Calculated properties

GaAs (gallium arsenide), oxygen-on-arsenic substitution, charge -1, O relaxed off the site by PBEsol (partly with r²SCAN force constants) + T-matrix (remark: not checked against measurements; the defect's scattering is probably a little low; a charged defect's resonance can depend on the cell's size; from a small supercell, whose images affect the defect strongly; rough, as an atom is too loosely held to be harmonic) → lowest resonant phonon-scattering frequency, sharp or broad, from the scattering phase shifts 0.60 THz